Simulation summary

Within r²SCAN+rVV10, AlMe3 adsorbed on GaAs(110), with one OH on each top Ga and one H on each top As (undissociated, 0.74 molecules/nm²) (remark: not checked against measurements; counts from the monomer, though the vapour can be largely dimers; the surface is metastable, as it has a lower form; at best metastable, as a reacted form is lower in r2SCAN+rVV10) is found to have an adsorption energy (negative if bound) of -1.59 eV.

NH2 adsorbed on bare bixbyite Y2O3(111) (coverage 0.52 per nm², intact) was studied in rev-vdW-DF2//r²SCAN+rVV10 (remark: not checked against measurements), where its adsorption energy (negative if bound) equals -1.19 eV.

CH3CH(CH3)NCCH2 adsorbate on NiSi2(111), Si-terminated was studied in r²SCAN+rVV10//rev-vdW-DF2 (remark: the same calculation in rev-vdW-DF2 missed its lab check), where its adsorption energy (negative if bound) equals -2.48 eV and its formation energy (against CH4(g), NH3(g) and H2(g)) equals 4.42 eV.

Within RPBE-D3//r²SCAN+rVV10, CO adsorbed on fluorinated monoclinic HfO2(-111), with 18.3 F per nm² (coverage 0.76 per nm², intact) (remark: not checked against measurements; the surface is metastable, as it has a lower form) is found to have an adsorption energy (negative if bound) of -0.08 eV.